| Formula | Case | Functional | Remark | Transition-state energy referenced to the reactants at infinite separation [eV] | Energy barrier with respect to the adsorbed state [eV] |
|---|---|---|---|---|---|
| amorphous Al$_2$O$_3$ with 7.2×10¹⁴ OH/cm² | reaction Mo(CO)6 → Mo(CO)5* + CO at a full inhibitor layer of hexanethiol (bound by HexSH + OH* → C6H13S* + H2O; 4.5 per nm²), 1.11 nm² cell | optB88-vdW//r2SCAN+rVV10 | not checked against measurements; from a constrained structure, not a true saddle; one patch of a glass that a learned potential made; the slab has a lower form | 4.47 | 5.10 |